Simulation summary

r²SCAN+rVV10 gives monoclinic C₇H₂F₅NO (space group P2₁/c) an electrons per atom (filled shells, C 2p) of 2.3, a band centre from the valence band top (filled shells, C 2p) of -5.74 eV, an electrons per atom (filled shells, H 1s) of 0.5, a band centre from the valence band top (filled shells, H 1s) of -7.46 eV, an electrons per atom (filled shells, O 2p) of 4.7 and a band centre from the valence band top (filled shells, O 2p) of -2.61 eV.
r²SCAN+U gives hexagonal lanthanum tungsten oxide LaW₉O₂₈ (space group P6mm) an electrons per atom (filled shells, O 2p) of 4.8 and a band centre from the Fermi level (filled shells, O 2p) of -5.26 eV.
r2SCAN predicts that hexagonal LaMn₂Ir₃ intermetallic (space group P6/mmm) has an electrons per atom (filled shells, La 5d) of 2.3, a band centre from the Fermi level (filled shells, La 5d) of -2.68 eV, an electrons per atom (filled shells, La 4f) of 0.2, a band centre from the Fermi level (filled shells, La 4f) of -1.79 eV, an electrons per atom (filled shells, Mn 3d) of 5.5 and a band centre from the Fermi level (filled shells, Mn 3d) of -2.87 eV.
r2SCAN gives tetragonal Fe₂ZnGa intermetallic (space group P4/mmm) an electrons per atom (filled shells, Ga 4p) of 3.0 and a band centre from the Fermi level (filled shells, Ga 4p) of -3.85 eV.
r²SCAN+U predicts that Cs2TlCoF6 (space group Immm) has an electrons per atom (filled shells, Co 3d) of 6.6, a band centre from the valence band top (filled shells, Co 3d) of -5.16 eV, an electrons per atom (filled shells, F 2p) of 5.7 and a band centre from the valence band top (filled shells, F 2p) of -2.93 eV.
r2SCAN gives tetragonal SrCaLa₂Ir intermetallic (space group P4/mmm) an electrons per atom (filled shells, La 5d) of 2.3, a band centre from the Fermi level (filled shells, La 5d) of -1.68 eV, an electrons per atom (filled shells, La 4f) of 0.2, a band centre from the Fermi level (filled shells, La 4f) of -1.97 eV, an electrons per atom (filled shells, Ir 5d) of 8.1 and a band centre from the Fermi level (filled shells, Ir 5d) of -2.78 eV.
r2SCAN gives hexagonal U₂OsAl₃ intermetallic (space group P6₃/mmc) an electrons per atom (filled shells, U 6d) of 2.9, a band centre from the Fermi level (filled shells, U 6d) of -2.70 eV, an electrons per atom (filled shells, U 5f) of 2.9, a band centre from the Fermi level (filled shells, U 5f) of -0.87 eV, an electrons per atom (filled shells, Os 5d) of 7.0 and a band centre from the Fermi level (filled shells, Os 5d) of -2.64 eV.
r2SCAN predicts that Y3PdN (space group Cmcm) has an electrons per atom (filled shells, Y 4d) of 1.8, a band centre from the Fermi level (filled shells, Y 4d) of -2.05 eV, an electrons per atom (filled shells, Pd 4d) of 9.3, a band centre from the Fermi level (filled shells, Pd 4d) of -3.28 eV, an electrons per atom (filled shells, N 2p) of 4.2 and a band centre from the Fermi level (filled shells, N 2p) of -3.42 eV.